Computed values

Zn2Hg2SSeTe2 [Fmm2] by AM05 => cell volume per atom 27.6 Å3/atom